First-principles data

WC gives monoclinic Br4Cl2InRbSn in No. 5 (remark: doubtful: the cell and its end members may not have kept one structure) a ΔE_mix vs. P312 RbSnInCl6 and P312 RbSnInBr6 of 0.266 meV per atom.